Computed values

Q: What does r²SCAN give for a Ga atom (bonded to 4 O; 3.26 Å from the defect) at an O vacancy holding two H (charge +2; as one H on metal and a hydroxyl; the missing O was bonded to 1 In, 1 Ga and 2 Zn; nearest metals Ga at 1.8 Å, Zn at 2.1 Å, In at 2.5 Å, Zn at 2.9 Å and Zn at 3.5 Å) in amorphous phase of In-Ga-Zn-O with 4:2:3 cation stoichiometry (remark: such values missed their lab check; a learned potential made the glass)?
A: The C_Q (e²qQ/h) of ⁷¹Ga is 12.9 MHz and the EFG asymmetry parameter η is 0.34.

Task: estimate the r²SCAN + defect scattering theory result for Mg_Ag in Ag (elemental silver) in Fm-3m.
Answer: Δρ_0/c in the dilute limit 0.556 μΩ cm per at.%